Crystal & Space group & System & Theory & Remark & Calculated band gap E$_g$ [eV] & observed \\
\hline
Cd2OSe & Cmc21 & (110) surface, 10.8 Å film & r2SCAN & doubtful: the cells may differ in a second way, such as a distortion that only some of them made, so their differences needn't come from the stated change & 1.00 & - \\
LaZnAl & C2/m & - & MS1 & - & 0.00 & - \\
MgCd$_2$SSe$_2$ & P3m1, No. 156 & (11$\bar{2}$0) face, 3.9 Å film & HISS+SOC & - & 3.29 & - \\
RhCo$_2$Ni$_2$Al$_5$ & P4/mmm, No. 123 & - & PBEsol+SOC & - & 0.00 & - \\
CoAgCu$_4$ & P4mm, No. 99 & (110) face, 3.7 Å film & r2SCAN & - & 0.00 & - \\
GaSI & Pmn2$_1$, No. 31 & - & BEEF-vdW & - & 0.97 & - \\
ScCoP & Pnma & (010) surface, 7.4 Å film & r2SCAN & doubtful: the gap is so narrow that the bands may be crossed or inverted & 0.11 & - \\
HfS$_2$ & R$\bar{3}$m, No. 166 & two-dimensional structure, 1 layer & optB88-vdW & - & 1.39 & bulk HfS2 (P-3m1): band gap 1.9 eV \\